First-principles data

crystal  space group  system  theory  result
LaRu$_{2}$Ge$_{2}$  #139  biaxially strained by -1% in the (110) plane  PBEsol  volume per atom 18.1 Å³/atom
SnIn$_{2}$Se$_{4}$  #119  -  PBEsol  volume per atom 25.6 Å³/atom
GeBi2Te4  -  sheet, +1% biaxial strain in its plane  PBEsol  VBM depth below vacuum 5.23 eV
MnCoAl$_{2}$  #123  biaxially strained by -1.2% in the (110) plane  MACE-MPA-0 (machine-learned potential)  volume per atom 12.1 Å³/atom